Calculated properties

the reaction Ti(CH3CH(CH3)O)2* → Ti(CH3CH(CH3)O)* + CH3CH(CH3)O* on Si/Ti-terminated Ti5Si3(0001) by rev-vdW-DF2 (remark: this method missed its lab check; the program warned about an electronic state; the saddle has no imaginary mode on a rigid slab) => barrier height from the adsorbed reactant to the transition state 0.68 eV